Formula, Space group, Functional, ν of the strongest IR band [cm⁻¹], IR intensity of the most intense mode [km/mol], Infrared intensity sum [km/mol], "ωLO,max [cm⁻¹]"
tetragonal Be1 Cd1 P4 Si2, #82, r2SCAN, 500, 1949, 3297, 544
monoclinic As2 O7 Ti1, #15, r2SCAN, 800, 2371, 13091, 1013
orthorhombic Ca2 N3 P1, #64, r2SCAN, 891, 1119, 7569, 1111
monoclinic Ca1 Hf1 O8 P2, #12, r2SCAN, 921, 2803, 10634, 1232